[SCAN] KRbSn2SO2 (C2/m, No. 12) (remark: doubtful: it includes the strain energy of another functional's geometry): ΔE_mix vs. R-3m KRbSn2O3 and R-3m KRbSn2S3 = 17.18 meV atom⁻¹